DFT results

DFT-r2SCAN predicts that Pb4ScTa3O13 (R3m) has a nearest neighbours (Ta–O) of 1.89 Å, a nearest neighbours (Sc–O) of 2.10 Å and a nearest neighbours (Pb–O) of 2.25 Å. r2SCAN+rVV10 predicts that KLaMnTe₃ (Cmcm) has a nearest neighbours (Mn–Te) of 2.70 Å, a nearest neighbours (La–Te) of 3.21 Å and a nearest neighbours (K–Te) of 3.55 Å. r2SCAN+rVV10 gives C12H14O4Zn (Cc) a nearest neighbours (H–C) of 1.09 Å, a nearest neighbours (C–O) of 1.26 Å, a nearest neighbours (C–C) of 1.51 Å and a nearest neighbours (Zn–O) of 1.93 Å. DFT-r2SCAN gives La2AgCuO2Se2 (P-4m2) a nearest neighbours (La–O) of 2.38 Å, a nearest neighbours (Ag–Se) of 2.65 Å and a nearest neighbours (Cu–Se) of 2.65 Å.